ruarsite (RuAsS) (P21/c), (100) surface, ending in S over Ru; r²SCAN; work function: 5.0 eV
EuNi5As3(001) (Cmcm, No. 63), terminated by Ni over Ni and As; r²SCAN; work function: 4.2 eV
Ti2CN(10-11) (R-3m, No. 166), terminated by Ti over C; r²SCAN; work function: 3.2 eV
MgZr4C3(10-11) (R-3m, No. 166), terminated by Zr over C, Zr, Zr, C and C; r²SCAN; work function: 3.2 eV
WCo3(001) (Pmmn, No. 59), terminated by 2 Co over Co; r²SCAN; work function: 4.8 eV
YAuSi(0001) (P63/mmc, No. 194), terminated by a half-occupied layer of Y over AuSi; r²SCAN; work function: 2.0 eV
Ca8Sb5Te(301) (I-4, No. 82), terminated by CaSbTe over 2 Ca; r²SCAN+rVV10; work function: 4.2 eV
LaScGe(103) (I4/mmm, No. 139), terminated by Ge over La; r²SCAN; work function: 3.8 eV
Mn13Si3(100) (P4mm, No. 99), terminated by 4 Mn over Mn3Si; r²SCAN; work function: 3.9 eV
ZrAl8C7(10-11) (R-3m, No. 166), terminated by Zr over Al; r²SCAN; work function: 3.9 eV
Mg5CrRh6(101) (Immm, No. 71), terminated by 2 Mg over 2 Rh and MgCr; r²SCAN; work function: 3.7 eV
SrNi2Al9(10-10) (P6/mmm, No. 191), terminated by 2 Al over Ni; r²SCAN; work function: 4.0 eV
Hf4ZrC4(110) (I4/m, No. 87), terminated by HfC over C; r²SCAN; work function: 3.4 eV
CaMnFeP2(001) (I-4m2, No. 119), terminated by a half-occupied layer of Ca over P; r²SCAN; work function: 1.7 eV
Cs (cesium) (Fm-3m, No. 225), (100) slab, terminated by a half-occupied layer of Cs over Cs; r²SCAN; work function: 1.9 eV [experiment: Cs (bcc, Im-3m): work function 2.14 eV (polycrystal, photoelectric)]
Sn5Te6 (C2/m), (001) surface, ending in 2 Sn over 3 Te; r²SCAN+rVV10; work function: 4.1 eV